DFT results

## indium gallium nitride (In$_{3}$Ga$_{5}$N$_{8}$) (No. 156)
r2SCAN+D3(BJ) results
volume: 12.8 Å³ per atom

## Mg3MnFe2Pt6 (Cmmm)
r2SCAN+rVV10 results
remark: not the ground state
volume: 14.8 Å³ per atom